rhombohedral Al$_{2}$Cu$_{4}$AgNi (space group R3m, rhombohedral), (11$\bar{2}$0) surface, 6.2 Å thin film / PBEsol / work function 4.7 eV
orthorhombic Ru$_{6}$ZrHf$_{5}$ (space group Cmmm, orthorhombic), (010) surface, 20.5 Å thin film / HSE06 / work function 4.3 eV
cubic In$_{2}$Ni$_{6}$N (space group Fm$\bar{3}$m, cubic), (111) surface, 17.3 Å thin film / r2SCAN / work function 4.8 eV
tetragonal CuNi$_{2}$Mo (space group P4/mmm, tetragonal), (110) surface, 5.5 Å thin film / PBEsol / work function 4.7 eV
tetragonal InPd$_{2}$Gd$_{2}$ (space group P4/mbm, tetragonal), (100) surface, 3.8 Å thin film / r2SCAN / work function 3.0 eV
tetragonal Al$_{2}$CuNiLa (space group P4/nmm, tetragonal), (100) surface, 6.3 Å thin film / r2SCAN / work function 3.6 eV
monoclinic Al$_{2}$Zn$_{3}$Pd$_{2}$ (space group C2/m, monoclinic), (001) surface, 12.6 Å thin film / TASK / work function 4.1 eV
Ti3Nb2Al2 (space group R-3m), (0001) surface, 20.0 Å film / HSE06 / work function 3.1 eV
CaZn3Ge2 (space group C2/m), (100) surface, 21.5 Å film / vdW-DF3-opt2 / work function 4.3 eV
IrTe5, (010) film, about 8 Å thick / r2SCAN / work function 5.0 eV
tetragonal In$_{5}$Ti$_{2}$ (space group P4/mbm, tetragonal), (100) surface, 5.0 Å thin film / r²SCAN+rVV10 / work function 4.0 eV
WAlO4 (space group P21/c), (001) surface, 10.0 Å film / PBEsol / work function 4.2 eV
Y3PtIn3Sn2, (10-10) film, about 13 Å thick (on the ordered crystal's own axes) / HSE06 / work function 3.6 eV
orthorhombic AlScGe (space group Cmcm, orthorhombic), (100) surface, 7.9 Å thin film / HSE06 / work function 3.8 eV
tetragonal SnAu$_{3}$Pd$_{4}$ (space group I4/mmm, tetragonal), (100) surface, 6.3 Å thin film / HSE12s / work function 4.8 eV
monoclinic PtCaGe (space group P2$_{1}$/c, monoclinic), (001) surface, 13.9 Å thin film / r2SCAN / work function 3.8 eV
IrY$_{2}$Ge, thin film exposing the (010) face, thickness ≈ 8 Å, indices referred to the ordered cell, Ni substituted for the outermost Ir / LDA / work function 3.3 eV
hexagonal AgPdLa$_{2}$Ge$_{2}$ (space group P$\bar{6}$m2, hexagonal), (11$\bar{2}$0) surface, 4.4 Å thin film / PBEsol / work function 3.9 eV
BaHg2 (space group Imma), (110) surface, 4.3 Å film / BEEF-vdW / work function 2.9 eV
trigonal NaKTeBr$_{6}$ (space group P312, trigonal), (11$\bar{2}$0) surface, 3.7 Å thin film / HISS / work function 6.6 eV
tetragonal NiZr$_{4}$Ge (space group I422, tetragonal), (100) surface, 13.0 Å thin film / r2SCAN / work function 3.0 eV
monoclinic WTa$_{2}$Ge$_{3}$Si$_{3}$ (space group C2, monoclinic), (001) surface, 19.8 Å thin film / PBEsol / work function 4.2 eV
PtSnHfS$_{6}$, substitutional Bi impurity at the Pt site in a sheet, substitution level 1/4 / PBEsol (remark: doubtful) / work function 6.3 eV
Sc5Bi4Se (space group I4/mmm), (001) surface, 14.6 Å film / HSE06 (remark: doubtful) / work function 3.8 eV
CuMg$_{5}$, thin film exposing the (10$\bar{1}$0) face, thickness ≈ 9 Å, indexed as {11-20} in the underlying hexagonal cell, In substituted for the outermost Mg / sX-LDA (remark: doubtful) / work function 4.2 eV
tetragonal Ni$_{8}$Nb (space group I4/mmm, tetragonal), (100) surface, 15.0 Å thin film / r2SCAN (remark: doubtful) / work function 4.6 eV
tetragonal Mn$_{3}$Ta$_{2}$Hf (space group P4/mmm, tetragonal), (110) surface, 6.5 Å thin film / r²SCAN+rVV10 / work function 4.7 eV
Ru2CoCuAl4, (110) film, about 8 Å thick, with Ir for the outermost Al / r2SCAN (remark: doubtful) / work function 5.3 eV
cubic ordered SrMg$_{0.5}$Zn$_{0.5}$ (space group Fm$\bar{3}$m, cubic), (110) surface, 8.4 Å thin film / r²SCAN+D3(BJ)-ATM / work function 2.9 eV
tetragonal GaLa$_{3}$O (space group P4/mmm, tetragonal), (110) surface, 10.7 Å thin film / rMS-RPBEl / work function 2.6 eV
tetragonal Zn$_{5}$CuAg$_{4}$ (space group P4/mmm, tetragonal), (101) surface, 11.5 Å thin film / HSE06 / work function 4.2 eV
TiNiGe2 (space group P4/nmm), (100) surface, 3.7 Å film / HSE06 / work function 4.6 eV